{"formula": "amorphous Si₀.₅₃Ca₀.₄₇O₀.₈₁N₀.₄₈", "xc": "DFT-r2SCAN", "remark": "a learned potential made the glass", "static dielectric constant": 10.8}
{"formula": "amorphous Ge29Sb18S53", "xc": "DFT-r2SCAN", "remark": "a learned potential made the glass", "static dielectric constant": 18.0}
{"formula": "amorphous Sb50S25Se25", "xc": "DFT-r2SCAN", "remark": "a learned potential made the glass", "static dielectric constant": 29.6}
{"formula": "amorphous Al₀.₇₅Ba₀.₂₅O₁.₀₇N₀.₂", "xc": "DFT-r2SCAN", "remark": "a learned potential made the glass", "static dielectric constant": 10.5}
{"formula": "amorphous SiO₂-GeO₂-ZnO (molar ratio 73:22:5)", "xc": "DFT-r2SCAN", "remark": "a learned potential made the glass", "static dielectric constant": 4.73}
{"formula": "amorphous SiO₂-B₂O₃-ZnO (molar ratio 80.9:6.4:12.8)", "xc": "DFT-r2SCAN", "remark": "a learned potential made the glass", "static dielectric constant": 4.40}
{"formula": "amorphous Al₂O₃-CaO-SiO₂ (molar ratio 47.1:39.7:13.2)", "xc": "DFT-r2SCAN", "remark": "a learned potential made the glass", "static dielectric constant": 8.57}
{"formula": "amorphous Y₂O₃-Ta₂O₅ (molar ratio 71:29)", "xc": "DFT-r2SCAN", "remark": "a learned potential made the glass", "static dielectric constant": 20.2}
{"formula": "amorphous In56Hf28Mg16 oxide", "xc": "DFT-r2SCAN", "remark": "a learned potential made the glass", "static dielectric constant": 16.0}
{"formula": "amorphous In₂O₃-SnO₂ (36.1 mol% SnO₂, balance In₂O₃)", "xc": "DFT-r2SCAN", "remark": "a learned potential made the glass", "static dielectric constant": 15.6}
{"formula": "amorphous Si65La30Al5 oxynitride with 19% N", "xc": "DFT-r2SCAN", "remark": "a learned potential made the glass", "static dielectric constant": 11.8}
{"formula": "amorphous Si83Zr17 oxynitride with 82% N", "xc": "DFT-r2SCAN", "remark": "a learned potential made the glass", "static dielectric constant": 10.6}